Computed values

With HSE06, we obtain for In2AlPSb2 (I-4m2) a calculated E$_{gap}$ of 0.89 eV.

Calculations on LaYNi$_2$Ge$_4$ (#38) with HSE06 yield a calculated E$_{gap}$ of 0.00 eV.

With SevenNet-l3i5 (machine-learned potential), we obtain for the Vac$_{N}^{0}$ defect (6-fold site) in LiSr$_2$Fe$_2$N$_3$ (#15) (32-atom supercell, elemental reference states) an energy of formation of 2.31 eV.

With r²SCAN, we obtain for a (100) slab of ZrNiGe (#62) (9.8 Å thin film) a surface energy σ of 2.27 J/m^2.

With r²SCAN+rVV10, we obtain for MgCo$_5$Ga$_4$ (#123) a DOS within ~0.2 eV of E$_F$ of 0.336 states/eV per atom.

Calculations on a (110) slab of Sc$_3$Ru$_2$Ni (#123) (9.0 Å thin film) with WC (remark: doubtful: it includes the strain energy of another functional's geometry) yield a surface energy σ of 2.11 J/m^2.

Calculations on a (110) slab of Hf$_3$Ru$_2$Ni (#123) (9.0 Å thin film) with HSE06 yield a workfunction of 4.30 eV.

With r²SCAN, we obtain for the H$_{i}^{0}$ defect in CdZn$_3$Te$_4$ (#115) (32-site supercell) a largest displacement magnitude among host-lattice atoms of 0.513 Å.